## Ag7F31Zr6 (R-3, no. 148), +0.5% strain applied along the [11-20] axis
DD-r²SCANH results
calculated direct gap Eg,dir: 6.788 eV

## C7H7IO4 (P-1, no. 2)
HSE06+D3 results
calculated direct gap Eg,dir: 3.472 eV

## C2I4O2Pt2 (C2/c, no. 15)
sX-LDA results
calculated direct gap Eg,dir: 2.155 eV

## Ga2STe2 (C2/m, no. 12), strained +2.4% in shear between [001] and [010]
HSE06+D3(BJ) results
calculated direct gap Eg,dir: 1.647 eV

## As4B2GaIn (P1, no. 1)
HSE06 results
calculated direct gap Eg,dir: 0.921 eV

## Cd3Be2Se4Te (R3m), +3% uniaxial strain along [0001], other dimensions held
HSE06 results
calculated direct gap Eg,dir: 0.666 eV
strain energy Es: 8.225 meV atom⁻¹
tension-positive uniaxial stress: 3.417 GPa

## C12H6N2O2S (P21/c, no. 14), pressure: 4 GPa
HSE06+D3 results
calculated direct gap Eg,dir: 3.036 eV
hole effective mass (harmonic mean over directions): 1.773 m_e

## Si2H2Cl4 (P21/c), at 2 GPa
HISS results
calculated direct gap Eg,dir: 6.396 eV

## BaNiO3 (P63mc), +0.75% biaxial strain in the (0001) plane
DSH results
calculated direct gap Eg,dir: 4.030 eV

## PSbTe3 (C2/m, no. 12)
HSE06+D3(BJ) results
remark: doubtful
calculated direct gap Eg,dir: 0.393 eV

## Hg3Te5Zn2 (Cm, no. 8)
HSE06 results
calculated direct gap Eg,dir: 0.784 eV

## Li2MoTe4 (I-42m)
HSE06 results
calculated direct gap Eg,dir: 1.167 eV

## HfO3Zn (Amm2, no. 38)
SOGGA results
calculated direct gap Eg,dir: 2.800 eV

## 36H-carborundum (P3m1, no. 156), strained +6.75% in shear between [0001] and [11-20]
HSE06 results
calculated direct gap Eg,dir: 3.640 eV
strain energy Es: 25.21 meV atom⁻¹
τ_shear: 11.57 GPa
experiment: unstrained SiC (cubic, F-43m): smallest direct gap 6.0 eV (300 K)

## AlGeHSr (P3m1, no. 156)
GW (G0W0@LDA) results
calculated direct gap Eg,dir: 1.618 eV

## C7H10N2O2 (P-1)
HSE06+D3(BJ) results
calculated direct gap Eg,dir: 5.938 eV